DFT results

At the HSE06 hybrid DFT level, Zn₂SCl₂ (I4̄m2, no. 119) shows a calculated energy band gap of 4.45 eV.